Computed values

Σ67 (337)[1-10] symmetric tilt grain boundary in rock-salt HfN; r2SCAN meta-GGA (remark: may depend on the cell's size); shortest Hf-Hf distance: 3.07 Å; shortest Hf-N distance: 2.04 Å; shortest N-N distance: 2.88 Å
Ru(dmbd)(CO)3 adsorbed on Ru(0001) precovered with 5.0 O per nm², 1.59 nm² cell, dmbd: 2,3-dimethylbutadiene; RPBE//rev-vdW-DF2 (remark: the same calculation in rev-vdW-DF2 missed its lab check on clean surfaces; a ligand is bound by another atom than usual; an adsorbed state may be short-lived); change in adsorption energy from the clean surface (positive if weaker): 0.69 eV
hydroxylated (-111) surface of monoclinic ZrO2, with 4.5 bridging OH groups per nm², reaction O-H* + Zr(NMe2)4 → O-Zr(NMe2)3* + HNMe2 (Zr(NMe2)4 = tetrakis(dimethylamido)zirconium) at a full inhibitor layer of bis(dimethylamino)dimethylsilane (bound by SiMe2(NMe2)2 + H* → SiC4H12N* + C2H7N; 2.3 per nm²), less one molecule per cell,, supercell area of 1.33 nm²; r²SCAN+rVV10; reacting H-N distance at the transition state: 1.40 Å; reacting Zr-O distance at the transition state: 2.81 Å; reacting O-H distance at the transition state: 1.14 Å; reacting Zr-N distance at the transition state: 2.29 Å
Hf0.5Zr0.5O2 (polar orthorhombic Pca2₁) doped with Mg on 3.12% of the cation sublattice and charge-balanced by vacancies on 1.56% of O sites, (001) film, -1% biaxial strain, Zr16Hf15MgO63 SQS cell, homogeneous polarization switching via Pbcm with O crossing the cation planes; HSE06 on r²SCAN+rVV10 geometries; calculated band gap (at the transition state): 5.0 eV
pair of bare Cu(111) and, as its reference, amorphous HfO2 with 6.7 OH/nm², initial uptake of HfI4 after the inhibitor bis(dimethylamino)dimethylsilane (100 Pa; a layer with a one-molecule gap in each cell wherever it stays), P_prec = 10 Pa; transition-state theory on optB88-vdW//r²SCAN+rVV10 (no better than guessing on published processes) (remark: r2SCAN+rVV10 missed its lab check on sticking probabilities; first steps on ideal surfaces, not a film's selectivity; one patch of a glass that a learned potential made; this approach missed its lab check on selectivity; uptake on Cu(111) may be too high; uptake on HfO2 is rough); log10 of the uptake rate on Cu(111) over that on HfO2 (150 °C): 0.0; log10 of the uptake rate on Cu(111) over that on HfO2 (250 °C): 0.0; log10 of the uptake rate on Cu(111) over that on HfO2 (350 °C): -0.8
HfZrO4 in Cmmm, Na on Zr's site; r2SCAN meta-GGA; unpaired electrons (charge -1): 0.0; unpaired electrons (charge -2): 1; unpaired electrons (charge -3): 0.0
gaseous Ir(hfac)(C2H4), name: (ethylene)(hexafluoroacetylacetonato)iridium; ωB97M-V without VV10//ωB97X-D3(BJ); dipole moment: 1.33 D
rutile SnO2 in P42/mnm, Mn migration by the interstitial mechanism, path: the lowest for long-range travel along one line, charge +3; HSE06 hybrid DFT (remark: the supercell may bias an open shell's anisotropy; not checked against measurements); slope of the migration barrier with tensile biaxial strain in the (001) plane: -52 meV/%; slope of the migration barrier with tensile strain under uniaxial stress along [100]: -11 meV/%
a-In2O3, In atom (neighbours O at 2.12, 2.13, 2.14, 2.15 and 2.25 Å; nearest metal In at 3.23 Å; 2.0 Å from the defect) at an O vacancy (charge +2; the missing O was bonded to 4 In; nearest metals In at 2.0 Å, In at 2.4 Å, In at 2.5 Å, In at 2.7 Å and In at 3.2 Å); HSE06 ΔSCF on r²SCAN geometries (remark: not checked against measurements; a learned potential made the glass; includes a lasting rearrangement of the glass; without the cell's charged background, about 0.2 eV higher per unit of positive charge); core-level In 3d binding-energy shift (relative to its element's mean in the defect-free film): 0.56 eV
Ir in Fm-3m, cubic, O trapped at a vacancy, vacancies in thermal equilibrium, H2O and H2 partial pressures of 1 bar each, neglecting compound formation; PBEsol on rescaled r²SCAN geometries (remark: not checked against measurements); log10 of the solubility in O atoms per host atom (100 °C): -61.3; log10 of the solubility in O atoms per host atom (400 °C): -34.6; log10 of the solubility in O atoms per host atom (800 °C): -22.0
75% Zr-substituted polar orthorhombic HfO2 (Pca21) with layer-by-layer dopant filling of adjacent cation planes normal to b, variable-cell relaxation to zero stress, Zr24Hf8O64 supercell; r2SCAN meta-GGA (remark: not checked against measurements); Hill bulk modulus: 210 GPa; Hill shear modulus: 110 GPa
bare Mo(110), C atom (in CH3; bonded to 3 H, and to 3 Mo of the surface) of the adsorbed product of the step NMe2* → NMe* + CH3* (earlier: NMe2 is adsorbed alone), coverage 0.89 per nm²; RPBE ΔSCF on r²SCAN+rVV10 geometries (remark: its lab check passed, but had no case like this; the product may have lower forms); core-level C 1s binding energy (from the Fermi level, calibrated to one measured line): 284.31 eV
wurtzite-type GaN with calcium substituted on 4.17% and zirconium on 4.17% of the cation sites, single-domain, fully relaxed Ga44Ca2Zr2N48 supercell, one special quasi-random structure; r²SCAN+rVV10; clamped-ion piezoelectric constant e33: -0.87 C/m²; internal-strain part of the piezoelectric constant e33: 1.89 C/m²; clamped-ion elastic constant C33: 428 GPa
acid dissociation [TaF2(OH)4]⁻ ⇌ [TaOF2(OH)3]²⁻ + H⁺ in aqueous solution; DLPNO-CCSD(T)/CBS//B3LYP-D4 plus ωB97M-V/SMD solvation with no outer waters and a literature proton hydration energy (remark: the same calculation in ωB97M-V/SMD missed its lab check; the method's mean absolute error on like measurements is 4.4 log units); pKa at 25 °C: 9.4
BPSG (Si28B6P4O75 model, Si:B:P = 14:3:2), reaction B-O + NH3 → B-NH2 + H-O of one molecule with one B-O bond, attack on B with 3 O ligands, at one bond of length 1.37 Å selected for a low TS, leaving O attached to 1 B and 1 Si at 144° relative to the bond; r²SCAN+rVV10 (remark: the glass is a bond-switching model; other bonds change too; the highest of 3 saddles; rough, as the saddle's unstable mode wasn't resolved); zero-point correction to the transition-state energy (relative to the free gas and the empty glass): 0.16 eV
reaction Ti(CH3)(Cp)* → Ti(CH3)* + (Cp)* on Si-terminated C54-TiSi2(111); harmonic transition-state theory on optB88-vdW//rev-vdW-DF2 (remark: the same calculation in rev-vdW-DF2 missed its lab check on barriers); log10 of the forward rate constant in s⁻¹ (200 °C): 0.4; log10 of the forward rate constant in s⁻¹ (300 °C): 2.9; log10 of the forward rate constant in s⁻¹ (400 °C): 4.6